{"compound": "ordered Sr0.5Ba0.5HfO3", "space_group": "P4/mmm, tetragonal", "system": "uniaxially strained by -1.5% along [110], zero transverse strain", "method": "LDA", "E(ε) − E(0) [meV/atom]": 3.506, "uniaxial stress (tension positive) [GPa]": -5.170}
{"compound": "cubic perovskite potassium cadmium trifluoride", "system": "pressure: 12 GPa", "method": "PBE0@PBE", "computed direct band gap [eV]": 8.796}